When Ba2TiRuO6 in Pmm2 is calculated with PBEsol, the unit-cell parameter a is 3.967 Å, the b is 7.999 Å, the lattice parameter c is 3.968 Å, the density is 6.851 g/cm³, the average nearest-neighbor distance ⟨d_NN⟩ is 2.141 Å and the d_min(Ti–first shell) is 1.961 Å.

We ran PBEsol on rutile-type zirconium oxide ((001) plane strained biaxially by +2.4%) and found that its min. optical phonon freq. at Γ (imag. as negative) is 121.4 1/cm.